First-principles data

We ran r2SCAN+rVV10 on YTe$_{2}$Se in #63 and found that its modulus of rigidity is 26.8 GPa, its Young's modulus of elasticity is 68.2 GPa, its lateral contraction ratio ν is 0.27, its density ρ is 6.31 g/cm³, its bulk modulus is 44.3 GPa and its universal elastic anisotropy (A$_{U}$) is 2.2. We ran DFT-r2SCAN on KNa2CuF8 in P-1 and found that its maximum sphere-projected spin moment is 0.56 μ_B.